With transition-state theory on r²SCAN+rVV10 (no better than guessing on published processes), we obtain for the initial uptake of HfCl4 after the inhibitor aniline (100 Pa; a layer with a one-molecule gap in each cell wherever it stays) on Cu2O(100) with 5.6 bridging OH per nm² (a model of copper's native oxide) versus amorphous SiO2 with 4.1 OH per nm² (precursor at 10 Pa) (remark: this method missed its lab check on sticking probabilities; first steps on ideal surfaces, not a film's selectivity; one patch of a glass that a learned potential made; the slab has a lower form; this approach missed its lab check on selectivity; uptake on oxidised Cu may be too low) a log10 of the uptake rate on oxidised Cu over that on SiO$_{2}$ at 150 °C of 0.0, a log10 of the uptake rate on oxidised Cu over that on SiO$_{2}$ at 250 °C of 0.0 and a log10 of the uptake rate on oxidised Cu over that on SiO$_{2}$ at 350 °C of -0.1.